## lead dihydroxide (Pb(OH)$_{2}$) (Cm, monoclinic)
r²SCAN results
energy offset between the first and second valence bands: 0.48 eV